Simulation summary

| compound | space group | system | experimental value | theory | result |
|---|---|---|---|---|---|
| Ti<sub>2</sub>MgO<sub>4</sub> | R3m | - | Ti2MgO4 (spinel, Fd-3m): density 4.05 g/cm³ (pycnometry) | r2SCAN | density 4.01 g/cm³; cohesive energy 6.30 eV/atom; states at Fermi level 0.327 per eV per atom |
| PdPb<sub>2</sub>TeO<sub>6</sub> | R-3 | - | - | r2SCAN | density 9.05 g/cm³; energy above competing phases 122 meV/atom; cohesive energy 3.91 eV/atom |
| BaSbP | P2<sub>1</sub>/m | - | - | r2SCAN+rVV10 | density 5.26 g/cm³; energy above competing phases 37 meV/atom; cohesive energy 3.78 eV/atom; states at Fermi level 0.31 per eV per atom |
| AlAu<sub>4</sub> | P-42<sub>1</sub>c | - | AlAu4 (cubic, P4132): density 16.2 g/cm³ | r2SCAN | density 15.49 g/cm³; energy above competing phases 60 meV/atom; cohesive energy 3.61 eV/atom; states at Fermi level 0.34 per eV per atom |
| Np3Ir3Ga8 | C2/m | - | - | r2SCAN | density 12.01 g/cm³; energy above competing phases 5 meV/atom; cohesive energy 4.72 eV/atom; states at Fermi level 0.35 per eV per atom |
| CoGdC<sub>4</sub> | Cmmm | - | - | r2SCAN | density 6.25 g/cm³; energy above competing phases 310 meV/atom; cohesive energy 6.46 eV/atom; states at Fermi level 0.16 per eV per atom |
| LaAgCdCl6 | P-3 | - | - | r2SCAN+rVV10 | density 4.71 g/cm³; cohesive energy 3.67 eV/atom |
| Ag3Cu3Mn2O10 | C2/m | - | - | r2SCAN+U | density 5.79 g/cm³; energy above competing phases 19 meV/atom |
| BeBaLi<sub>2</sub>As<sub>2</sub> | I4/mmm | no spin | - | r2SCAN | density 3.69 g/cm³; cohesive energy 3.26 eV/atom |
| Co3Pt | Pm-3m | - | - | r2SCAN | density 12.65 g/cm³; cohesive energy 5.05 eV/atom; states at Fermi level 0.614 per eV per atom |
| Cr<sub>2</sub>PbRb<sub>3</sub>O<sub>4</sub> | P1 | - | - | r2SCAN+rVV10 | density 4.60 g/cm³; energy above competing phases 58 meV/atom; cohesive energy 4.15 eV/atom; states at Fermi level 0.19 per eV per atom |
| GdLiO<sub>2</sub> | R-3m | - | - | PBE | density 6.27 g/cm³; energy above competing phases 118 meV/atom; cohesive energy 5.63 eV/atom |